Q: What does GGA-PBEsol give for tetragonal Ca2NbO4 (I4/mmm) (remark: without LO-TO splitting)?
A: The highest Γ-point phonon frequency is 686 cm^-1.

Q: What does HSE give for Cs4TeSe (P4/mmm)?
A: The atomic volume is 55.0 Å³/atom.

Task: estimate the r²SCAN+rVV10 result for rhombohedral SnIn2Te4 (R-3m).
Answer: formation energy per atom -0.35 eV atom⁻¹

Q: What does DFT-LDA give for BaLaZn2Sb2 (P-3m1) (remark: doubtful: it includes the strain energy of another functional's geometry)?
A: The formation energy per atom is -0.70 eV atom⁻¹.

Q: What does r²SCAN give for orthorhombic VPd5 (Cmmm)?
A: The theoretical energy band gap is 0.00 eV.

Q: What does GGA-PBEsol give for trigonal CsRb3K2As2 (P3m1) (at 3 GPa) (remark: without LO-TO splitting)?
A: The highest Γ-point phonon frequency is 164 cm^-1.

Q: What does r²SCAN give for monoclinic Cd2Zn2STe2Se (Pm)?
A: The harmonic average of the effective mass of holes over crystal directions is 0.241 m0, the highest Γ-point phonon frequency of the simulation cell is 266.7 cm^-1 and the enthalpy of mixing ΔH_mix from the Amm2 end members Cd2Zn2STe3 and Cd2Zn2SSe3 is 15.63 meV per atom.

In the lab, unstrained BN (hBN, P63/mmc) shows an exciton binding energy of 149 meV (single crystal, optical absorption and cathodoluminescence). In the lab, unstrained BN (phase not stated) shows a refractive index of 2.117 (at 589 nm, cation coordination 4, mean if anisotropic).
Q: What does HSE06+BSE give for w-BN (P63mc) (+1.2% uniaxial strain along [1-100])?
A: The lowest direct exciton binding energy is 0.521 eV and the n at 589 nm including e–h interaction is 2.196.

Task: estimate the PET-OMat-S (machine-learned potential) result for tetragonal AlNb2Ru3 (P4/mmm).
Answer: lowest ω_opt(Γ) (< 0 if imaginary) 97.23 cm^-1

Q: What does r²SCAN give for orthorhombic cadmium aluminate (Pnma)?
A: The m_e* is 0.34 m0.

Q: What does rSCAN give for TaCu2Al (P4mm)?
A: The atomic volume is 13.9 Å³/atom.

Q: What does DFT-LDA give for orthorhombic PtCuAl (Imm2)?
A: The atomic volume is 13.1 Å³/atom.

Q: What does TM give for HfMo2SiC4 (P3m1)?
A: The formation energy per atom is 0.10 eV atom⁻¹.

Q: What does GGA-PBEsol give for triclinic Zn6S2TeSe3 (P1) (-0.75% uniaxial strain along [001])?
A: The ε(0) is 10.3.

Task: estimate the GGA-PBEsol result for ZrRu3O8 (Immm).
Answer: density of electronic states g(E) within roughly 0.4 eV on either side of the Fermi level 0.628 states/eV per atom

Task: estimate the TM result for tetragonal CuPN2 (I-42d).
Answer: theoretical smallest valence-to-conduction band gap at the same k-point 2.066 eV

Task: estimate the r²SCAN+D3(BJ) result for Ga2AlBAs4 (R3m).
Answer: m_e* 0.11 m0

Task: estimate the GGA-PBEsol result for orthorhombic HfTaNbC2 (Imm2) (-2% biaxial strain in the (001) plane).
Answer: atomic volume 13.2 Å³/atom

Q: What does r²SCAN+SOC give for tetragonal YRuPdSi2 (I-4m2)?
A: The formation energy per atom is -0.97 eV atom⁻¹.

Task: estimate the r²SCAN result for hexagonal CuAg (P-6m2).
Answer: formation energy per atom 0.15 eV atom⁻¹

Q: What does AM05 give for trigonal Pb5SnS5Se (P3m1) (+3.6% biaxial strain in the (0001) plane, other dimensions held)?
A: The strain-induced change in total energy is 24.23 meV per atom and the average in-plane stress (tensile positive) is 3.830 GPa.

Q: What does GGA-PBEsol give for monoclinic Cs3RbLi2P2 (Pm) (-1.5% uniaxial strain along [100])?
A: The strain-induced change in total energy is 0.203 meV per atom and the uniaxial normal stress (compression negative) is -0.132 GPa.

Q: What does DD-r²SCANH+SOC give for monoclinic Li3Tl2Br5 (C2/m) (+1% biaxial strain in the (001) plane)?
A: The theoretical energy band gap is 4.76 eV.

Task: estimate the MACE-MPA-0 (machine-learned potential) result for rhombohedral Au2SnSb (R-3m).
Answer: atomic volume 24.0 Å³/atom